Computed values

## wolframite-type ScTaO4 (P2/c)
r²SCAN (on a learned potential's structures, which DFT didn't relax again where its forces were small, with any size correction from that potential's own relaxations) results
lithium interstitial migration energy for three-dimensional diffusion: 2.14 eV

## tantalum(V) oxide (Ta₂O₅) (I4₁/amd, no. 141), ion: Li, by: interstitial, directions: 3
r²SCAN (on a learned potential's structures, which DFT didn't relax again where its forces were small, with any size correction from that potential's own relaxations) results
lithium interstitial migration energy for three-dimensional diffusion: 0.94 eV